Computed values

AlPd3 (Pm-3m, cubic) by HSE06 (remark: doubtful: it includes the strain energy of another functional's geometry) → ΔH_f -0.75 eV atom⁻¹
AlGaMg6 (P4/mmm, tetragonal) by PET-OMAD-S (machine-learned potential) → ΔH_f -0.03 eV atom⁻¹
Br22C10 (P-1, triclinic) by HSE06+D3(BJ) (remark: doubtful: the cells may differ in a second way, such as a distortion that only some of them made, so their differences needn't come from the stated change) → ΔH_f 0.18 eV atom⁻¹
Ag2IrI6 (R-3) by rVV10 → ΔH_f -0.49 eV atom⁻¹
Ba4Pd (Pm-3m, cubic) by PBEsol → ΔH_f -0.22 eV atom⁻¹
Al4MnNi2Ru (P4/mmm, tetragonal) by MACE-MPA-0 (machine-learned potential) → ΔH_f -0.58 eV atom⁻¹
AlPbTa4 (I422, tetragonal) by HSE06 → ΔH_f 0.22 eV atom⁻¹
CuIn2Pd6 (C2/m, monoclinic) by PBEsol → ΔH_f -0.37 eV atom⁻¹
Pd2PtSe6 (C2/m, monoclinic) by rVV10 → ΔH_f -0.29 eV atom⁻¹
Cu3In2 (P-3m1, trigonal) by r²SCAN → ΔH_f -0.01 eV atom⁻¹
MnFe4Pt3Pd4 (Pmmm) by r²SCAN (remark: not the ground state) → ΔH_f -0.28 eV atom⁻¹
AuRuZr4 (P4/mmm, tetragonal) by LDA (remark: doubtful: it includes the strain energy of another functional's geometry) → ΔH_f -0.41 eV atom⁻¹